r²SCAN gives LaNiAl4Ge2 (space group No. 166) (+1% (0001) biaxial strain) a density of states within about 0.2 eV of the Fermi level of 0.206 states/eV per atom, an energy relative to the unstrained cell of 2.329 meV/atom and a mean in-plane stress, positive in tension of 1.903 GPa. HSE gives Rb2SBr4 (space group No. 139) a density of 3.164 g/cm³, a mean distance to the nearest neighbour of 2.809 Å, a lattice constant a of 7.686 Å, a lattice constant c of 9.284 Å and a mean distance from the S site to its 4 nearest neighbours of 2.501 Å. PBEsol+SOC predicts that YCu2GeSi (space group I4mm) has a density of states within about 0.2 eV of the Fermi level of 0.232 states/eV per atom. HSE predicts that RhAl5 (space group I4/mcm) has a formation energy of -0.55 eV/atom.